Computed values

H3C–Si–CH2–Si–H dimers at +1.5% strain by GGA-PBE -> strain and crowding energy 0.41 eV per dimer
F–Si–Si(O)–CH3 dimers at +1% strain by GGA-PBE -> strain and crowding energy 1.08 eV per dimer
F-Si(NH)-NH-Si-CN dimer structure by GGA-PBE -> strain and crowding energy 0.98 eV per dimer, ionisation energy 6.56 eV
+1% strained surface of H3C–Si–O–Si(NH)–SH dimers by GGA-PBE -> strain and crowding energy 1.01 eV per dimer
dimerized surface with H2N–Si–CH2–Si(O)–Cl units by GGA-PBE -> strain and crowding energy 1.18 eV per dimer, ionisation energy 4.73 eV
H–Si–CH2–Si–F dimers by GGA-PBE -> strain and crowding energy 0.13 eV per dimer, ionisation energy 4.76 eV
H–Si–O–Si–OH dimer configuration under −1% strain by GGA-PBE -> strain and crowding energy -0.06 eV per dimer, ionisation energy 4.53 eV
H–Si(NH)–O–Si–OH dimers at +0.5% strain by GGA-PBE -> strain and crowding energy 0.77 eV per dimer, ionisation energy 4.16 eV
H3C–Si(NH)–CH2–Si–H dimers at +1.5% strain by GGA-PBE -> strain and crowding energy 1.40 eV per dimer, ionisation energy 3.82 eV
H3CO–Si(O)–O–Si–CCH surface dimer at +1% strain by GGA-PBE -> strain and crowding energy 0.66 eV per dimer
HS–Si–Si(O)(O)–Cl dimers at −0.5% strain by GGA-PBE -> strain and crowding energy 0.88 eV per dimer, ionisation energy 5.16 eV
Si(O)–O–Si dimer capped with H (left) and CN (right) at a strain of +0.5% by GGA-PBE -> strain and crowding energy 0.94 eV per dimer, ionisation energy 6.69 eV
HO–Si(O)–O–Si–OH surface dimer at +1% strain by GGA-PBE -> strain and crowding energy 0.08 eV per dimer
F–Si–O–Si(NH)–Cl dimers at +2% strain by GGA-PBE -> strain and crowding energy 0.61 eV per dimer, ionisation energy 5.59 eV
NH-bridged Si dimer with H on the left atom and OH on the right at −1% applied strain by GGA-PBE -> strain and crowding energy 0.00 eV per dimer, ionisation energy 3.89 eV
H3CO–Si(O)(O)–CH2–Si–F dimer under −1% strain by GGA-PBE -> strain and crowding energy 0.70 eV per dimer, ionisation energy 3.95 eV
H–Si(NH)–CH2–Si–OH dimers (ε = +0.5%) by GGA-PBE -> strain and crowding energy 1.27 eV per dimer
HS–Si–O–Si(NH)–NH2 dimers by GGA-PBE -> strain and crowding energy 0.77 eV per dimer
HO–Si–CH2–Si–F dimers by GGA-PBE -> strain and crowding energy 0.05 eV per dimer, ionisation energy 5.32 eV
H2N–Si–O–Si(NH)–F dimers at −1% strain by GGA-PBE -> strain and crowding energy 0.70 eV per dimer, ionisation energy 4.66 eV
mixed ClSi–SiF dimer structure by GGA-PBE -> strain and crowding energy 0.22 eV per dimer, ionisation energy 5.97 eV
H–Si–Si(O)–OH dimers at −1.7% strain by GGA-PBE -> strain and crowding energy 0.85 eV per dimer, ionisation energy 4.96 eV
+1.5% strained F–Si(CH2)–O–Si–H surface dimer by GGA-PBE -> strain and crowding energy 0.96 eV per dimer, ionisation energy 5.41 eV
H–Si(O)–Si–Cl dimer at a strain of +1.5% by GGA-PBE -> strain and crowding energy 1.03 eV per dimer